* LiF(100) surface, ligand transfer F* + SiCl4 → Cl* + SiFCl3, which hands Cl to a top Li atom (originally bonded to 5 F), 1.18 nm² slab cell: r2SCAN+rVV10 (remark: the saddle covers only a later part of the step) chlorine-lithium distance in the transition-state geometry, for the bond that forms 2.44 Å, silicon-fluorine distance in the transition-state geometry, for the bond that forms 1.63 Å, Si-Cl separation at the saddle point (bond broken in the reaction) 2.33 Å, F-Li separation at the saddle point (bond broken in the reaction) 3.78 Å, lower bound on the imaginary frequency of the first-order saddle point 49 cm^-1